Computed values

Na(Sr) in α-strontium cyanamide (in the growth environment that most promotes this defect) was studied in r²SCAN with HSE06 band edges (remark: further charges may be stable), where its formation energy in the 0 charge state with the Fermi level at the valence band maximum equals 2.34 eV and its formation energy in the -1 charge state with the Fermi level at the valence band maximum equals 3.61 eV.

A (01-12) slab of LiHF2 (lithium bifluoride) [R-3m, No. 166] (top layer F, then LiH, from the bulk band edges) was studied in DFT-r2SCAN, where its CBM depth below vacuum equals 0.20 eV.

Within DFT-r2SCAN, La on Hf's site next to Si on Hf's site in HfSiO4 [I41/amd] (remark: the host may rearrange around La_Hf–Si_Hf(+1)) is found to have a complex binding energy ((La(Hf)-Si(Hf))⁺¹ formed from La(Hf)⁰ + Si(Hf)⁺¹, isolated defects minus complex) of 0.66 eV.

A nearest-neighbor N(O)–N(O) pair in anatase titanium dioxide [I41/amd, No. 141] was studied in DFT-HSE06 (remark: N_O–N_O(+6) may not be converged; a level of N_O–N_O may be missing), where its trap level Et − Ev (+6/+4) equals 1.27 eV and its trap depth Ec − Et (+6/+4) equals 2.38 eV.